When the (110) surface of Nb3Cr in Fm-3m (9.0 Å film) is calculated with r2SCAN, the average nearest-neighbor distance ⟨dNN⟩ is 2.618 Å, the slab thickness d between the centres of the outermost atoms is 6.849 Å and the shortest interatomic contact is 2.521 Å.
When In₅AgAu₃ (100) in No. 119 (6.9 Å film) is calculated with r2SCAN, the average nearest-neighbor distance ⟨dNN⟩ is 2.788 Å, the slab thickness d between the centres of the outermost atoms is 5.478 Å and the shortest interatomic contact is 2.725 Å.
We ran PBEsol on PbSbO₂I (110) in No. 11 (11.0 Å film) and found that its average nearest-neighbor distance ⟨dNN⟩ is 2.288 Å, its slab thickness d between the centres of the outermost atoms is 10.85 Å and its shortest interatomic contact is 1.954 Å.
We ran r2SCAN on SnGa₂Pt₇ (100) in No. 139 (6.1 Å film) and found that its average nearest-neighbor distance ⟨dNN⟩ is 2.560 Å, its slab thickness d between the centres of the outermost atoms is 4.361 Å and its shortest interatomic contact is 2.471 Å.
We ran PBEsol on Co₅NbTi₄ (101) in No. 123 (11.4 Å film) and found that its average nearest-neighbor distance ⟨dNN⟩ is 2.427 Å, its slab thickness d between the centres of the outermost atoms is 10.68 Å and its shortest interatomic contact is 2.330 Å.
When the (11-20) surface of KScSe2 in R-3m (7.9 Å film) is calculated with HSE06, the average nearest-neighbor distance ⟨dNN⟩ is 2.767 Å, the slab thickness d between the centres of the outermost atoms is 6.658 Å and the shortest interatomic contact is 2.552 Å.
We ran r2SCAN on the (10-10) surface of Zr2NiP2 in P63/mmc (9.7 Å film) and found that its average nearest-neighbor distance ⟨dNN⟩ is 2.404 Å, its slab thickness d between the centres of the outermost atoms is 8.387 Å and its shortest interatomic contact is 2.084 Å.
When the (100) surface of MgAg2Cu in I-4m2 (5.9 Å film) is calculated with r2SCAN, the average nearest-neighbor distance ⟨dNN⟩ is 2.734 Å, the slab thickness d between the centres of the outermost atoms is 4.115 Å and the shortest interatomic contact is 2.645 Å.
When InAg₃ (100) in No. 59 (9.4 Å film) is calculated with r2SCAN, the average nearest-neighbor distance ⟨dNN⟩ is 2.929 Å, the slab thickness d between the centres of the outermost atoms is 7.572 Å and the shortest interatomic contact is 2.909 Å.
We ran HSE06 on Ta₂CuO₆ (100) in No. 44 (11.3 Å film) and found that its average nearest-neighbor distance ⟨dNN⟩ is 1.904 Å, its slab thickness d between the centres of the outermost atoms is 10.92 Å and its shortest interatomic contact is 1.815 Å.
When Al₃PdIr₂Zr₃ (101̄0) in No. 189 (6.2 Å film) is calculated with r2SCAN, the average nearest-neighbor distance ⟨dNN⟩ is 2.607 Å, the slab thickness d between the centres of the outermost atoms is 4.713 Å and the shortest interatomic contact is 2.535 Å.
We ran r2SCAN on Pt₂MnSc (100) in No. 139 (8.2 Å film) and found that its average nearest-neighbor distance ⟨dNN⟩ is 2.722 Å, its slab thickness d between the centres of the outermost atoms is 6.808 Å and its shortest interatomic contact is 2.654 Å.